The (010) surface of ZnGaON (Pca21) (outermost layer ZnO, subsurface GaN) was studied in DFT (r2SCAN), where its filled surface-state level above Ev equals 0.10 eV and its mean in-plane tensile surface stress equals -0.5 N/m.

Ag on Al's site in wurtzite AlN (P63mc) was studied in DD-RSH-CAM, where its zero-phonon energy for electron capture at a centre of charge -1 equals 3.43 eV, its relaxation energy for electron capture in charge state -1 equals 0.63 eV, its avg. phonon energy (e⁻ capture at q = -1) equals 77 meV, its lower-bound Huang-Rhys factor for capture of an electron by the defect with charge -1 equals 8.1, its classical barrier for nonradiative electron capture in the -1 charge state equals 3.15 eV and its luminescence band maximum for radiative capture of an electron by the defect with charge -1 equals 2.81 eV.

Within r2SCAN on a learned potential's paths, vanadium vacancy diffusion in V5Ir (Cmmm) (path: the easiest) is found to have an activation barrier for hopping of 0.81 eV.

Ga and Zn on each other's sites in ZnInGaO4 (R3m) (charge: 0) was studied in DFT (r2SCAN), where its antisite pair formation energy (nearby sites) equals -0.17 eV.

Within hybrid DFT (HSE06), a C–Ge defect pair (CO–GeZr) in monoclinic ZrO2 is found to have a magnetic moment (q = +4) of 0 μB, a magnetic moment (q = +2) of 0 μB and a magnetic moment (q = -2) of 0 μB.

A Mg-on-Al antisite (MgAl) in AgMg2AlTe4 (I-42m) (in the growth that favours it most) was studied in r2SCAN+rVV10 with HSE06 band edges, where its formation energy E_f of the defect with charge 0 for a Fermi level at the top of the valence band equals 1.29 eV and its formation energy E_f of the defect with charge -1 for a Fermi level at the top of the valence band equals 1.46 eV.

S vacancy in hexagonal Ga2S3 (P61) (site 6a at 0.0 0.35 0.87) was studied in hybrid DFT (HSE06) (remark: further charges may be stable), where its transition level ε(2+/0) measured from the VBM equals 1.03 eV and its transition level ε(2+/0) measured down from the CBM equals 1.89 eV.

Within DFT (r2SCAN), the (010) surface of InGaN2 (Pmc21) (ending in InN over Ga) is found to have a mean in-plane tensile surface stress of -0.5 N/m.